Calculations on orthorhombic Ag12In3Au [Fmm2] with HSE06 yield a density of states N(E) averaged over approximately E_F ± 0.4 eV of 0.248 states/eV per atom.